Computed values

| crystal | space group | system | functional | remark | result |
|---|---|---|---|---|---|
| α-Li₃N | - | -0.5% biaxial strain in the (0001) plane | PET-OMAD-S+D3(BJ) (machine-learned potential) | - | energy difference ΔE with respect to the unstrained lattice 0.279 meV per atom; direction-averaged in-plane stress σ_ip (positive for tension) -0.904 GPa |
| trigonal Sn₅Si₃ | P3m1 | +0.75% biaxial strain in the (0001) plane | GFN1-xTB (tight binding) | - | energy difference ΔE with respect to the unstrained lattice 0.892 meV per atom; direction-averaged in-plane stress σ_ip (positive for tension) 0.628 GPa |
| monoclinic Ge₃Si₃N₈ | C2 | +1.5% biaxial strain in the (100) plane | PBEsol | - | energy difference ΔE with respect to the unstrained lattice 4.317 meV per atom; direction-averaged in-plane stress σ_ip (positive for tension) 4.492 GPa |
| CuPt-ordered GaAlAs2 | R3m | -1.5% uniaxial strain along [1-100] | PET-OMat-S (machine-learned potential) | - | energy difference ΔE with respect to the unstrained lattice 1.683 meV per atom; uniaxial stress (tension positive) -1.530 GPa |
| tetragonal B₂NAs | P4̄m2 | +1% biaxial strain in the (110) plane | MACE-MPA-0+D3(BJ) (machine-learned potential) | doubtful: it relaxed to a cell whose proportions differ from the given one's by over 8% | energy difference ΔE with respect to the unstrained lattice 2.335 meV per atom; direction-averaged in-plane stress σ_ip (positive for tension) 3.944 GPa |
| Ge5SiN8 | I-4 | +2.4% biaxial strain in the (001) plane, other dimensions held | PET-MAD-S 1.6 (machine-learned potential) | - | energy difference ΔE with respect to the unstrained lattice 18.26 meV per atom; direction-averaged in-plane stress σ_ip (positive for tension) 10.59 GPa |
| monoclinic Cd₃In₂GeO₈ | Cm | -1% biaxial strain in the (001) plane | PBEsol | - | energy difference ΔE with respect to the unstrained lattice 1.248 meV per atom; direction-averaged in-plane stress σ_ip (positive for tension) -1.461 GPa |
| tetragonal MnFe₃Ni₁₂ | P4/mmm | +1.6% biaxial strain in the (001) plane | SevenNet-0 (machine-learned potential) | - | energy difference ΔE with respect to the unstrained lattice 3.009 meV per atom; direction-averaged in-plane stress σ_ip (positive for tension) 2.635 GPa |